Simulation summary

N12 run on orthorhombic EuIn2 [Imma, orthorhombic] finished: net magnetic moment μ = 2.34 μ_B/atom
r2SCAN meta-GGA run on cubic Ca3CoO6 [Fm-3m, cubic] finished: net magnetic moment μ = 0.30 μ_B/atom
DFT (PBEsol) run on rhombohedral FeCo4Ni2 [R3m, rhombohedral], biaxial ε_∥ = -0.5%, (0001) plane finished: net magnetic moment μ = 1.43 μ_B/atom
HSE06 hybrid DFT run on monoclinic La2NiGaO6 [C2/m, monoclinic], ↑↓↑↓ spin stacking of (010) planes finished: net magnetic moment μ = 0.00 μ_B/atom
mBEEF run on monoclinic Au5Ni4 [C2/m, monoclinic] (remark: doubtful) finished: net magnetic moment μ = 0.27 μ_B/atom
PBEsol+SOC run on rhombohedral RbCrSe2 [R-3m, rhombohedral], magnetic configuration: parallel finished: net magnetic moment μ = 0.75 μ_B/atom
HISS run on monoclinic FeNb2S6 [Cc, monoclinic] finished: net magnetic moment μ = 0.00 μ_B/atom
DFT-LDA run on tetragonal FeRh2Ge [I4/mmm, tetragonal], spin spiral with a rotation angle of 120° finished: net magnetic moment μ = 0.00 μ_B/atom; vs experimental value: FeRh2Ge (phase not stated): saturation moment per atom 0.547 μB (77 K, in 3 kOe)
HSE06 hybrid DFT run on RbIn2TiCl6 [R3], +0.75% biaxial strain in the (0001) plane finished: net magnetic moment μ = 0.10 μ_B/atom
LDA+U run on tetragonal PrAuAl3 [I4mm, tetragonal] finished: net magnetic moment μ = 0.48 μ_B/atom
DFT-LDA run on MoRuIrO6 [P-3m1], P-3m1 order with 33% unlike pairs (remark: not the ground state) finished: net magnetic moment μ = 0.20 μ_B/atom
rMS-RPBEl run on rhombohedral Rh4Ni [R-3m, rhombohedral] finished: net magnetic moment μ = 0.18 μ_B/atom